Computed values

Task: estimate the SevenNet-l3i5+D3(BJ) (machine-learned potential) result for RbNaTa2O6 (space group P4/mmm) (at the lattice parameters of KNaTa2O6).
Answer: bulk elastic modulus 204 GPa

Task: estimate the Stillinger-Weber (force field) result for Cd5S2SeTe2 (space group R3m).
Answer: bulk elastic modulus 49 GPa

Q: What does PET-OMat-S (machine-learned potential) give for BaSnPCl (space group R3m)?
A: The bulk elastic modulus is 11 GPa.

Task: estimate the PET-OMat-S+D3(BJ) (machine-learned potential) result for RbKLa2S4 (space group C2/m).
Answer: bulk elastic modulus 40 GPa